Calculated properties

Q: What does PBEsol give for the KLiBr2 (010) surface in Cmcm, orthorhombic (21.7 Å film)?
A: The calculated minimum direct energy gap is 4.156 eV.

Q: What does PBEsol give for the Ti3Pt2NiSi3 (11-20) surface in P3m1, trigonal (8.1 Å film) (remark: doubtful: the gap is so narrow that the bands may be crossed or inverted)?
A: The calculated minimum direct energy gap is 0.139 eV.

Measurements on bulk BaTiO3 (tetragonal, P4mm) find a smallest direct gap of 3.13 eV (single crystal, 298 K, from k^2 extrapolation, optical absorption edge).
Q: What does r2SCAN+D3(BJ)-ATM give for the BTO (001) surface in C2/c, monoclinic (8.9 Å film)?
A: The calculated minimum direct energy gap is 4.224 eV.

Q: What does HSE06 give for InAl2P2Sb in Imm2, orthorhombic?
A: The calculated minimum direct energy gap is 1.267 eV and the direction-averaged hole mass mh (harmonic mean) is 0.324 m_e.

Task: estimate the HISS+SOC result for the ScTaCo2Bi2 (100) surface in Pmn21, orthorhombic (8.6 Å film).
Answer: calculated minimum direct energy gap 0.742 eV

Q: What does HSE12 give for KGaPo2 in I4/mcm, tetragonal?
A: The calculated minimum direct energy gap is 1.460 eV.

Q: What does HSE12s give for the Ru2ZnO6 (001) surface in P42/mnm, tetragonal (9.1 Å film) (remark: doubtful)?
A: The calculated minimum direct energy gap is 0.334 eV.

Q: What does HSE06 give for the In4AlSb5 (100) surface in I-4m2, tetragonal (6.9 Å film)?
A: The calculated minimum direct energy gap is 1.030 eV.

Q: What does HSE12 give for a sheet of Sn2PtS6 in C2/m (1 layer)?
A: The calculated minimum direct energy gap is 3.205 eV and the direction-averaged hole mass mh (harmonic mean) is 0.532 m_e.

Q: What does r²SCAN give for the SrLaCuSe3 (010) surface in P21/m, monoclinic (4.1 Å film)?
A: The calculated minimum direct energy gap is 2.043 eV.

Q: What does HISS give for a 2D sheet of In3Ga3SeTe5 in Cm, monoclinic (1 layer)?
A: The calculated minimum direct energy gap is 2.304 eV.

Q: What does HISS+SOC give for a 2D sheet of Te2Se in P63mc, hexagonal (1 layer)?
A: The calculated minimum direct energy gap is 1.308 eV and the direction-averaged hole mass mh (harmonic mean) is 0.701 m_e.

Q: What does HSE12s give for the RuAgO4 (010) surface in P-1, triclinic (4.8 Å film) (remark: doubtful)?
A: The calculated minimum direct energy gap is 0.304 eV.

Task: estimate the vdW-DF2 result for the Cu2GeO3 (010) surface in Cc, monoclinic (15.9 Å film) (remark: doubtful: the cells may differ in a second way, such as a distortion that only some of them made, so their differences needn't come from the stated change).
Answer: calculated minimum direct energy gap 0.307 eV

Task: estimate the HISS result for Ba4Bi2O in I4mm.
Answer: calculated minimum direct energy gap 1.288 eV

Q: What does PBEsol give for the GaAlSSe2 (010) surface in Cc, monoclinic (5.7 Å film)?
A: The calculated minimum direct energy gap is 1.653 eV.

Q: What does HSE12+SOC give for a 2D sheet of CaMgSbI in R-3m, rhombohedral (2 layers)?
A: The calculated minimum direct energy gap is 2.781 eV and the direction-averaged hole mass mh (harmonic mean) is 0.260 m_e.

Q: What does HISS give for the Pb2CdSeTe2 (100) surface in C2/m, monoclinic (13.0 Å film)?
A: The calculated minimum direct energy gap is 1.743 eV.

Q: What does HISS give for YHOS in P21/m, monoclinic?
A: The calculated minimum direct energy gap is 4.759 eV.

Task: estimate the HSE06 result for the (100) surface of Pb3CdS4 in Imm2 (4.1 Å film).
Answer: calculated minimum direct energy gap 3.005 eV

Task: estimate the HISS result for the Cs2AgCl7 (010) surface in I4/mmm, tetragonal (3.8 Å film).
Answer: calculated minimum direct energy gap 2.113 eV

Task: estimate the PBEsol result for the CaHgBr2 (11-20) surface in R-3m, rhombohedral (8.3 Å film).
Answer: calculated minimum direct energy gap 1.950 eV

Task: estimate the PBEsol result for the pyrite-type ruthenium diselenide (001) surface (12.0 Å film).
Answer: calculated minimum direct energy gap 0.460 eV

Task: estimate the HSE06 result for a 2D sheet of Ge2Si10H3 (with Br for the outermost H).
Answer: calculated minimum direct energy gap 1.680 eV